Computed values

Crystal & Space group & System & Theory & Computed electronic band gap [eV] & expt. \\
\hline
BaHfF₆ & No. 67 & - & PBE0 & 10.23 & - \\
TlSbF₆ & No. 225 & - & HSE06 hybrid DFT & 5.50 & - \\
Ba6Pa2O11 & P1 & no spin & r2SCAN meta-GGA & 2.27 & - \\
NbTeSeBr₂ & No. 12 & start: r²SCAN & GW (G0W0 from r2SCAN) & 1.35 & - \\
Na3As-type Na₃Sb & - & - & HSE06 hybrid DFT & 1.04 & band gap 1.1 eV (α) \\
Pb₃(PF₆)F₅ & No. 1 & - & HSE06 hybrid DFT & 6.36 & - \\
Li₄CrN₃ & No. 12 & - & HSE06 hybrid DFT & 2.00 & - \\
Rb₂PtI₄ & No. 123 & - & r2SCAN+rVV10 & 1.46 & - \\
Sc₅Fe₂Sb & No. 140 & - & DFT (PBE) & 0.00 & - \\
Ni2OF2 & P-3m1 & - & r2SCAN+rVV10 & 3.07 & - \\
Li₃MnPS & No. 24 & - & HSE06 hybrid DFT & 2.19 & - \\
Sr₂SnS₄ & No. 40 & - & DD-r2SCANH with spin-orbit coupling & 4.31 & - \\
GdZn₃ & No. 62 & - & DFT (PBE) & 0.00 & - \\
CsBaAs₂P₅ & No. 11 & - & HSE06 hybrid DFT & 1.83 & - \\
LiCaBi & No. 62 & - & r2SCANh & 1.33 & - \\
NaCu₄GaO₄ & No. 88 & - & HSE06 hybrid DFT & 2.90 & - \\